Calculated properties

* Ca1 Cl6 In1 Tm1 (space group P-31c, no. 163): r²SCAN+rVV10 conduction-band effective mass 1.40 mₑ